DFT results

Ti15ScN8 (Imm2), compare: mixture by PBEsol => PBEsol equilibrium volume 12.20 Å3/atom, PBEsol formation enthalpy ΔH_f at 0 K -1.443 eV atom⁻¹
akdalaite (Al5O8H) by r2SCAN => mean atomic volume 8.4 Å3/atom
CsCl-type AlY(211) by r2SCAN => surface energy σ 1.26 J/m^2
WPt31S32 (Imm2) by r2SCAN => E_form -0.50 eV atom⁻¹